Calculated properties

compound	symmetry	system	method	result
Ag2Cu3Al8	Cmmm	Zn substituting for Ag, 1 in 4	SCAN+rVV10	DOS near E_F (about ±0.4 eV) 0.262 states/eV per atom
tetragonal ordered Hf2Ge0.5Si0.5	P4/mcc	substitutional vanadium impurity at the hafnium site, 1-in-16 replacement	r2SCAN+SOC	DOS near E_F (about ±0.4 eV) 0.413 states/eV per atom
Fe2Co3Cu3	P-4m2	-	WC	DOS near E_F (about ±0.4 eV) 0.752 states/eV per atom; spin polarization near E_F -54.40 %; maximum site-projected spin moment 2.677 μ_B
monoclinic Ca2GaAl2	C2/m	-	r2SCAN+SOC	DOS near E_F (about ±0.4 eV) 0.414 states/eV per atom
tetragonal CaLaCo4Ge4	P4/mmm	Y_{La} defect, 1-in-4 replacement	hybrid DFT (HSE06)	DOS near E_F (about ±0.4 eV) 0.295 states/eV per atom
tetragonal IrIn3	P42/mnm	Ag_{In} defect (8-fold site), 1-in-24 replacement	DFT (r2SCAN)	DOS near E_F (about ±0.4 eV) 0.315 states/eV per atom
cubic Li3Tl	Fm-3m	Ge_{Tl} defect, 1-in-8 replacement	HISS	DOS near E_F (about ±0.4 eV) 0.326 states/eV per atom
rhombohedral ScZrN2	R-3m	As_{N} defect, 1-in-14 replacement	vdW-DF3-opt1	DOS near E_F (about ±0.4 eV) 0.252 states/eV per atom
tetragonal Sr2MgAu3Al4	P-4m2	-	HISS	DOS near E_F (about ±0.4 eV) 0.404 states/eV per atom
cubic MgTaRuCo	F-43m	V_{Ta}[0] defect, supercell of 32 atoms	hybrid DFT (HSE06)	DOS near E_F (about ±0.4 eV) 0.335 states/eV per atom
rhombohedral Pd3CuSe6	R3	-	HSE03	DOS near E_F (about ±0.4 eV) 0.345 states/eV per atom
V5Rh4Pd	P4/mmm	Ni substituting for Rh (site 1 of 2), 12.5% Ni	DFT (r2SCAN)	DOS near E_F (about ±0.4 eV) 0.986 states/eV per atom
tetragonal FeAlGe	P42/mmc	-	hybrid DFT (HSE06)	DOS near E_F (about ±0.4 eV) 0.383 states/eV per atom
monoclinic Y2AuZn5	P21/m	Al_{Zn} defect (6-fold site), 1-in-20 replacement	hybrid DFT (HSE06)	DOS near E_F (about ±0.4 eV) 0.449 states/eV per atom
trigonal HgGeTe	P3m1	Ga_{Hg} defect, 11.1% Ga-doped	rVV10	DOS near E_F (about ±0.4 eV) 0.225 states/eV per atom
tetragonal Ti2Pt	I4/mmm	Ag_{Pt} defect, 1-in-9 replacement	DFT (r2SCAN)	DOS near E_F (about ±0.4 eV) 0.646 states/eV per atom